Simulation summary

1. Ag5In2Ga4 in C2/m: r2SCAN absorption of a small sphere in water (400 to 700 nm) 10 μm²/μm³, absorption of a small sphere in water (700 to 1350 nm) 2.1 μm²/μm³
2. FeCoPd6 in P4/mmm: r2SCAN volume 14.3 Å³/atom